Q: What does BSE on r2SCAN give for orthorhombic TeI3Cl [Pmn2_1]?
A: The chlorine K-edge XANES linear dichroic signal is 0.71 Mb and the BSE core-exciton binding energy of the first Cl K-edge peak is 0.7 eV.